According to HSE06 hybrid DFT, a near-interface Si dangling bond with three Si back-bonds at Al$_{2}$O$_{3}$/Si(001) (0.5 Å into the Si from interface 2, the lower (001) face of Si against Al2O3, total charge -1, reaction: Si-H + H in a bond of the channel → bare Si + H2) (remark: one path at one site in one model; the bonds that change differ from those named; this method missed its lab check) has an energy of the initial state relative to the neutral dangling bond alone, H2 in the gas and an electron at the conduction edge of Si of -0.29 eV, an energy of the transition state relative to the neutral dangling bond alone, H2 in the gas and an electron at the conduction edge of Si of 0.83 eV and an energy of the final state relative to the neutral dangling bond alone, H2 in the gas and an electron at the conduction edge of Si of -0.19 eV.

According to HSE06 on r²SCAN geometries, an O atom (bonded to 2 In and 1 Zn; 2.87 Å from the defect) at interstitial H (charge -1; as H on metal; nearest metals Zn at 1.7 Å, In at 2.0 Å, Zn at 2.5 Å, Zn at 3.2 Å and In at 3.3 Å) in amorphous oxide of In and Zn in the atomic ratio 5:1 (remark: such values missed their lab check; a learned potential made the glass; usually not the lowest form at this charge) has a ¹⁷O quadrupole coupling constant (C_Q) of 4.36 MHz.

According to DFT (PBEsol), the band of the O-H stretch of weakly hydrogen-bonded OH bonded to Ga (one mode per cell) at the reacting site before the step O-H* + O-SiH2(NHtBu)* → (O)2SiH2* + tBuNH2 (earlier: SiH2(NHtBu)2 binds at O-H and loses NHtBu as tBuNH2) on amorphous InGaZnO$_{4}$ surface with 6.9 OH groups per nm² (1.2 nm² surface cell) (remark: such values missed their lab check in r2SCAN+rVV10; one small patch, and a learned potential made the glass) has a harm. freq. of 3683 cm-1.

According to r2SCAN meta-GGA, a Ga vacancy near the In$_{0.5}$Ga$_{0.5}$As(110)/Al$_{2}$O$_{3}$ interface (5.0 Å into the In0.5Ga0.5As from interface 1, the upper (110) face of In0.5Ga0.5As against Al2O3, at a site bonded to 4 As, Fermi level at the VBM of In0.5Ga0.5As, against α-Ga) (remark: one site in one model; the defect moves or rebonds away from this site; not converged with the cell's size; not checked against measurements) has a formation energy, charge state 0 of 2.86 eV.

At the DFT (PBEsol) level, the band of the bend of OH bonded to two Hf (the 3rd highest in wavenumber of 4 such; one mode per cell) at the reacting site after the step O-H* + Si(nPr)Cl3 → O-Si(nPr)Cl2* + HCl on hydroxylated monoclinic HfO2(-111), with 2.3 terminal OH and 2.3 bridging OH per nm² (1.3 nm² cell) (remark: such values missed their lab check in r2SCAN+rVV10; the product may have lower forms) shows a harm. freq. of 936 cm-1.

According to HSE06-D3(BJ) on r²SCAN+rVV10 geometries, a parallel bilayer of GaSe-type AlSe on ZrS2 in AbC CaaC stacking (site letters run upward, cations lowercase and anions uppercase, layers constrained to equal in-plane lattice constants) (remark: not checked against measurements) has an electrostatic potential jump from the vacuum below to the vacuum above of 84.5 mV.

According to HSE06 hybrid DFT, the fluorine–magnesium complex (FO–MgTi) in rutile TiO$_{2}$ (charge 0, spin 1/2, about C1 symmetry, nucleus: O with 3 Ti at 1.93 to 2.00 Å, 2.71 Å from the atom with the most spin, mean of 2 alike) (remark: this charge is never the stable one) has an oxygen-17 hyperfine interaction tensor eigenvalue closest to zero of 0.16 MHz, an oxygen-17 hyperfine interaction tensor eigenvalue with the middle absolute value of 0.26 MHz, a principal component of A(¹⁷O) with the largest absolute value of -11.3 MHz and a core spin-polarisation contribution to A$_{iso}$(¹⁷O) of 3.06 MHz.

At the r²SCAN+rVV10 level, zb-GaN:Sr,Ti with Sr on 4.17% and Ti on 4.17% of cation sites (fully relaxed Ga$_{44}$Sr$_{2}$Ti$_{2}$N$_{48}$ supercell, one special quasi-random structure) shows an effective coordination of N atoms of 3.9 and an average length of bonds to N of 1.951 Å.

At the r2SCAN meta-GGA level, zb-GaN:Li,Hf with Li on 2.08% and Hf on 4.17% of cation sites (fully relaxed Ga$_{45}$Hf$_{2}$LiN$_{48}$ supercell, one special quasi-random structure) (remark: not checked against measurements) shows a lattice constant a of 4.520 Å.

At the rev-vdW-DF2 level, atomically adsorbed hydrogen on F-covered Mo$_{3}$Si(110) (Si-terminated, initial F coverage 8.9 per nm²) (supercell area of 1.35 nm²) (remark: the surface itself rearranges) shows a Bader charge on the adsorbate (net) of -0.37 e, a change in work function due to adsorption of -0.06 eV and a highest adsorbate normal-mode frequency (harmonic approximation) of 1206 cm-1.

At the DD-PBE0 on HSE06 geometries level, a cobalt-on-lanthanum substitution (CoLa) in A-La$_{2}$O$_{3}$ (charge +3, spin 5/2, about Cs symmetry, nucleus: O with 1 Co at 1.79 Å and 3 La at 2.65 to 3.21 Å, 1.79 Å from the atom with the most spin) (remark: a lower, rearranged state exists) shows an isotropic ¹⁷O hyperfine constant A$_{iso}$ of -13.4 MHz, an anisotropic part b of the ¹⁷O hyperfine interaction (A∥ = a$_{iso}$ + 2b) of 2.28 MHz, a ¹⁷O quadrupolar coupling constant C$_{Q}$ of 1.84 MHz and a spin density integrated over the atom's Voronoi cell of 0.464 electrons.

At the TASK level, a vacant Ge site near the boundary between HfO$_{2}$ and a Ge(001) substrate (Ge side of interface 1 (upper Ge(001) face adjoining HfO$_{2}$), depth 3.2 Å, site with 4 Ge neighbors) (remark: one site in one model; includes a wider rearrangement of the stack; an unsure charge correction; the same calculation in HSE06 missed its lab check) shows an effective electron correlation energy, U_eff, of the defect in charge state +3 of 0.21 eV, an effective electron correlation energy, U_eff, of the defect in charge state +2 of 0.56 eV and an effective electron correlation energy, U_eff, of the defect in charge state +1 of 0.17 eV.

At the r²SCAN+rVV10 level, GaEt3 adsorbed on bare Pd(111) (coverage 0.95 per nm², intact) (remark: at best metastable, as a reacted form is lower in r2SCAN+rVV10) shows a shortest adsorbate–surface Ga–Pd distance of 2.60 Å, a largest change in Ga-C bond length on adsorption of 0.032 Å and a largest change in C-H bond length on adsorption of 0.018 Å.

According to r²SCAN on r²SCAN+rVV10 geometries, a surface O atom (bonded to H and Al, and to Ti of the adsorbate; donating an H bond to O; level with the adsorbate-free surface's top heavy atom; one of 2 alike) beside intact adsorbed TiCl4 on AlN(10$\bar{1}$0) fully covered with Al-OH and N-H groups (one OH per top Al, one H per top N) (coverage 1.08 × 10¹⁴ cm⁻²) (remark: the surface is metastable, as it has a lower form) has a ground-state q$_{Bader}$(O) of -1.47 e and a Q$_{Bader}$ of O (final state, incl. core-hole charge) of -0.90 e.

At the RPBE level, N diffusion along the Σ9 (221)[1-10] symmetric tilt grain boundary in bcc Mo (remark: the same calculation in r2SCAN missed its lab check) shows an interstitial N migration energy along [1$\bar{1}$0] of 1.29 eV and an interstitial N migration energy along [11$\bar{4}$] of 2.03 eV.

According to rev-vdW-DF2, the band of the bend of BH bonded to B and Si (the higher in wavenumber of 2 such; one mode per cell) at the reacting site after the step Si-H* + B2H6 → Si-B2H5* + H2 on 2×1-reconstructed (100) face of silicon with one hydrogen atom chemisorbed on every dimer atom (1.2 nm² surface cell) (remark: the product may have lower forms) has a harm. freq. of 982 cm-1.

According to RPBE, diffusion of the pair of substitutional C and a vacancy on N sites along the Σ5 (210)[001] symmetric tilt grain boundary in rock-salt TiN (remark: not checked against measurements) has a migration energy barrier in the [001] direction of 3.19 eV, a migration energy barrier in the [1$\bar{2}$0] direction of 3.38 eV, a lowest-direction migration energy relative to bulk of -0.94 eV and a migration barrier in the easiest direction minus the bulk's, plus the segregation energy of -0.97 eV.

At the HSE06 on r²SCAN geometries level, InP (F-43m) with Ca on 6.25% of the In sites (1.2×10²¹ cm⁻³) (periodic array of neutral dopants, at the undoped r2SCAN+rVV10 lattice, no spin-orbit coupling) (remark: not checked against measurements) shows an E$_{VBM}$ − E$_{F}$ of 0.231 eV and a depth of the Fermi level below the CBM of 1.771 eV.

According to rev-vdW-DF2, an ordered monolayer of the phosphonic acid C12H11O3P (R-PO(OH)2 → RPO3H* + ½ H2, R = biphenyl-4-yl) on unmodified nickel (111) (surface density 3.21 molecules per nm², 1 in each cell) (remark: this kind of calculation missed its lab check; such tilts were far too large) has a chain tilt with respect to the substrate normal of 46 °.

According to RPBE//r²SCAN+rVV10, the etch step *Al + *OH + HF(g) + H2O(g) → *Al-F + H2O(g) + H2O(g) (HF turning OH into H2O, with H2O as the proton's relay) on hydroxylated α-Al2O3(0001), with 15.3 bridging OH per nm² (1.37 nm² cell) (remark: not checked against measurements; a better way to the gas may need less; a lower path may exist; a surface atom is also pulled from its site) has an overall activation energy with desorption included, taken as the largest climb from any state to a later one of 1.86 eV.

At the r2SCAN meta-GGA level, Mg-doped GaAlAs$_{2}$ (P-4m2, 1.4×10²¹ cm⁻³, 12.5% of Al sites substituted) (ordered alloy host, periodically repeated neutral impurities of -42m point symmetry, r2SCAN lattice of the dopant-free host) (remark: not checked against measurements) shows a mean NN distance d$_{NN}$ of Mg of 2.544 Å, a displacement of the Mg atom from its ideal lattice site of 0.00 Å and an avg. NN bond length of the replaced host atom (undoped) of 2.454 Å.

At the HSE06 hybrid DFT level, a palladium-on-aluminum substitution (PdAl) in MgAl$_{2}$O$_{4}$ spinel [Fd$\bar{3}$m, no. 227] shows a zero-phonon line for hole capture in charge state -1 of 3.76 eV, a relaxation energy for hole capture in charge state -1 of 1.39 eV, an average vibrational quantum for hole capture by a center of charge -1 of 66 meV, a lower-bound estimate of the Huang–Rhys parameter S for hole trapping in charge state -1 of 21.0, a classical barrier height E$_{b}$ for nonradiative h⁺ capture at q = -1 of 1.00 eV and an emission peak energy for radiative hole capture in charge state -1 of 2.36 eV.

At the PBEsol with a finer k-mesh on r²SCAN+rVV10 geometries level, a shorted capacitor of tetragonal (P4mm) PbZr0.5Ti0.5O3 (001) between Pt(001) electrodes (16 cation planes thick, ending in (Zr,Ti)O2 below and PbO above, ordered alloy, fcc Pt strained to fit the film, abrupt single-domain model) (remark: not checked against measurements) shows an areal energy difference ΔE/A (polarised up minus polarised down) of -0.68 J/m^2.

At the HSE06 hybrid DFT level, N on O's site near the interface of SiO2 on the polar faces of GaN (1.3 Å into the amorphous SiO2 from interface 1, the Ga face, (0001), of GaN against SiO2, at a site bonded to 1 Ga + 1 Si) (remark: one site in one model; includes a wider rearrangement of the stack; this method missed its lab check) shows an effective electron correlation energy, U_eff, of the defect in charge state +1 of 0.14 eV.

According to r2SCAN meta-GGA, an In atom (bonded to 5 O; to 6 O without the defect; 2.68 Å from the defect) at an O vacancy with one H 2.5 Å away (charge -1; as H on metal; the missing O was bonded to 3 In and 1 Zn; the metals nearest to the vacant site are In at 1.6 Å, In at 1.8 Å, Zn at 2.7 Å, In at 2.7 Å and In at 3.3 Å) in amorphous In-Ga-Zn-O (In:Ga:Zn = 5:1:3) (remark: such values missed their lab check, which had only other elements; a learned potential made the glass; metals trap two of the electrons, and in HSE06 such forms are almost never as stable as charge +1) has a ¹¹⁵In quadrupolar coupling constant C_Q of -236 MHz and an electric field gradient asymmetry parameter of 0.87.

According to HSE06 hybrid DFT, Rh on B's site in BN [F-43m] has a zero-phonon line for hole capture in charge state -1 of 3.34 eV, a relaxation energy for hole capture in charge state -1 of 0.38 eV, an average vibrational quantum for hole capture by a center of charge -1 of 151 meV, a lower-bound estimate of the Huang–Rhys parameter S for hole trapping in charge state -1 of 2.5, a classical barrier height E$_{b}$ for nonradiative h⁺ capture at q = -1 of 5.74 eV and an emission peak energy for radiative hole capture in charge state -1 of 2.96 eV.

According to r2SCAN meta-GGA, an O atom (bonded to 3 Ga; 2.85 Å from the defect) at an O vacancy with one H 3.8 Å away (charge -1; as H on metal; the missing O was bonded to 3 Ga; the metals nearest to the vacant site are Ga at 1.4 Å, In at 2.1 Å, Zn at 2.4 Å, Ga at 3.3 Å and Ga at 3.4 Å) in amorphous In-Ga-Zn-O (In:Ga:Zn = 1:3:2) (remark: not checked against measurements; a learned potential made the glass; metals trap two of the electrons, and in HSE06 such forms are almost never as stable as charge +1; without the cell's charged background, about 0.2 eV higher per unit of positive charge; with the core hole its sign may differ) has an O 1s binding energy shift in the initial-state approximation, relative to the O mean in the pristine film of 0.33 eV and an initial-state contribution to the O 1s binding energy shift, referenced to the same atom with no defect present of -0.23 eV.

According to r2SCAN meta-GGA, the carbon–nitrogen complex (CO–NO) in ordered Hf$_{0.5}$Zr$_{0.5}$O$_{2}$ [Pc, no. 7] (polar orthorhombic phase, Hf and Zr in alternate (001) planes, charge -1, at a 4-fold site of O and a 3-fold site of O, C1 symmetry, local vibrational mode: the only one, mainly a stretch of N-C) has a fraction of the mode's kinetic energy localized on the defect's C atom of 0.56 and a fraction of the mode's kinetic energy localized on the defect's N atom of 0.37.

According to LAK on r²SCAN geometries, an O atom (bonded to 2 In and 1 Ga; 3.71 Å from the defect) at interstitial H (charge +1; as a hydroxyl; nearest metals In at 2.6 Å, Ga at 2.6 Å, In at 2.7 Å, In at 2.8 Å and In at 3.5 Å) in amorphous oxide of In and Ga in the atomic ratio 2:1 (remark: such values missed their lab check; a learned potential made the glass) has a ¹⁷O quadrupole coupling constant (C_Q) of 5.37 MHz.

At the HSE06 hybrid DFT level, an O vacancy decorated with 2 F atoms in the interfacial region of orthorhombic Hf$_{0.5}$Zr$_{0.5}$O$_{2}$(100) on amorphous Al$_{2}$O$_{3}$ (0.0 Å into the a-Al$_{2}$O$_{3}$ from interface 1) (remark: one site in one model) shows a total spin magnetisation in charge state -2 of 0.00 Bohr magnetons.

At the r²SCAN+rVV10 level, NaCl-type AlN with zinc substituting for 4.17% of the cations and oxygen for 4.17% of the anions (fully relaxed Al$_{46}$Zn$_{2}$N$_{46}$O$_{2}$ supercell, one special quasi-random structure) shows a cell volume normalized per cation site of 16.56 Å³.

According to rev-vdW-DF2, an ordered monolayer of the carboxylic acid C12H25NO2 (R-COOH → RCOO* + ½ H2, R = 11-aminoundecyl) on unmodified tantalum (110) (surface density 3.72 molecules per nm², 2 in each cell) (remark: not checked against measurements; a carboxylate has bent over, and binds through its carbon too) has an energy of reaction per attached molecule starting from the unfunctionalised substrate and the gas (negative if downhill) of -4.44 eV and a ΔE$_{rxn}$ per unit area (vs uncoated surface + gas, negative if exothermic) of -16.5 eV/nm².